Calculations on the band of the scissor of CH2 bonded to C and N (mixed with the antisymmetric deformation of CH3 bonded to N; antisymmetric deformation of CH3 bonded to C; 2 modes per cell) at the reacting site after the step N-H* + Hf(NEtMe)4 → N-Hf(NEtMe)3* + HNEtMe on α-cristobalite SiO$_2$(101) surface with 4.9 NH$_2$/nm² (1.6 nm² per periodic cell) with r²SCAN+rVV10 (remark: such values missed their lab check in r2SCAN+rVV10; one of several forms of this termination; the product may have lower forms) yield a lowest harmonic frequency in the band of 1482 1/cm and an ω$_{harm}$ (highest mode of the band) of 1512 1/cm.
Calculations on the band of the bend of SiH bonded to three Si (4 modes per cell) at the reacting site after the step SiH2Cl2(g) → SiH2Cl* + Cl* (at two bonded surface atoms (bare Si and bare Si)) on Si(110) covered with hydrogen except at the reacting site (1.3 nm² per periodic cell) with r²SCAN+rVV10 (remark: the product may have lower forms) yield a lowest harmonic frequency in the band of 596 1/cm and an ω$_{harm}$ (highest mode of the band) of 654 1/cm.
Calculations on the band of the C-H stretch of CH3 bonded to N (the lower in wavenumber of 2 such; 2 modes per cell) at the reacting site after the step N-H* + SiMe3(NMe2) → N-SiMe2(NMe2)* + CH4 on β-Si$_3$N$_4$(0001) with 6.0 NH$_2$/nm² and 6.0 NH/nm² (1.5 nm² per periodic cell) with r²SCAN+rVV10 (remark: such values missed their lab check in r2SCAN+rVV10; the product may have lower forms) yield a lowest harmonic frequency in the band of 2920 1/cm and an ω$_{harm}$ (highest mode of the band) of 2930 1/cm.